| Compound | Space group | System | measured | Method | Calculated band-gap energy [eV] |
|---|---|---|---|---|---|
| ZrSeTe | P21/m | at 2 GPa | - | HSE06+D3(BJ) | 0.00 |
| Co2PdPtNi8 | C2/m, #12 | - | - | LDA | 0.00 |
| PbLa3Te4 | Cmmm, #65 | - | - | TM | 0.00 |
| Mg2ZnAs2 | Ibam | -1.5% uniaxial strain along [001] | - | PBEsol | 0.00 |
| Tl2SCl4Br2 | I4/mmm, #139 | using the Tl2SeCl4Br2 cell parameters | - | HSE03 | 2.43 |
| Sr2Se3 | P-1, #2 | - | - | HSE06 | 1.94 |
| C8H6Se2 | P21/c, #14 | - | - | evGW@r²SCAN | 4.48 |
| Al8N2P4SbAs | Amm2, #38 | -1.5% uniaxial strain parallel to [001] | - | HSE06 | 0.00 |
| KTlAu2I4 | I222, #23 | -3.6% (010) biaxial strain | - | PBEsol | 1.86 |
| Sc4Se3Te3 | R-3m, #166 | +0.75% (0001) biaxial strain | - | HSE06+D3 | 1.18 |
| Pb2MoO4 | I4/mmm | - | - | TPSS | 0.00 |
| L12 VPd3 | - | - | - | PBEsol+DMFT | 0.00 |
| U2Co3Si | P63/mmc, #194 | - | - | HSEsol | 0.00 |
| GeSe2 (germanium diselenide) | I-42d, #122 | -1% (110) biaxial strain | unstrained GeSe2 (amorphous): optical gap 2.1 eV (298 K) | HISS | 2.98 |
| LaRuCoSi2 | I-4m2 | - | - | PBEsol | 0.00 |
| In3S4 | Cmmm, #65 | -3% uniaxial strain parallel to [010] | - | HSE06 | 0.00 |